{"formula": "Pd", "sg": "Fm-3m", "case": "indium impurity atom on the (111) facet, unreconstructed vicinal (557), A-type steps, 13.4 Å terraces, In adatom attached to the step, one per 8.2 Å of step length", "xc": "GGA-PBEsol", "remark": "converged only to about 0.04 eV", "ΔΦ relative to the clean surface [eV]": -0.19}
{"formula": "Cu", "sg": "Fm-3m", "case": "adsorbed atomic Cl on the (111) surface, unreconstructed, with the B step (close-packed, with a triangular microfacet), on the vicinal (332) surface with terraces 11.7 Å wide, one Cl per 7.6 Å of step, with Cl at the step, bonded to 2 Cu of the step's edge", "xc": "GGA-PBEsol", "remark": "converged only to about 0.04 eV", "ΔΦ relative to the clean surface [eV]": 0.42}
{"formula": "Mo", "sg": "Im-3m", "case": "adsorbed H* on the (110) facet, H adsorbed at the step and coordinated to 2 Mo in the edge row, on unreconstructed stepped (5 4 -1) with 11.5 Å terraces and steps parallel to [1-11], one H every 8.1 Å along the step", "xc": "GGA-PBEsol", "remark": "converged only to about 0.04 eV", "ΔΦ relative to the clean surface [eV]": 0.09}
{"formula": "Ru", "sg": "P63/mmc", "case": "adsorbed atomic H on the (0001) surface, unreconstructed, with the B step (close-packed, with a triangular microfacet), on the vicinal (01-19) surface with terraces 10.5 Å wide on average, between A and B steps in turn, one H per 8.1 Å of step, with H in the terrace's middle, in an hcp hollow, bonded to 3 Ru of the terrace", "xc": "GGA-PBEsol", "remark": "converged only to about 0.04 eV", "ΔΦ relative to the clean surface [eV]": -0.04}